Computed values

Within r2SCAN on HSE06 geometries, a Sn<sub>Hf</sub>-W<sub>Hf</sub> pair in m-hafnium dioxide (spin-1/2 center with charge +1 and roughly C1 symmetry) is found to have a total spin population on the Hf atoms of 0.04 electrons, a total spin population on the O atoms of 0.22 electrons, a total spin population on the Sn atoms of 0.00 electrons and a total spin population on the W atoms of 0.73 electrons.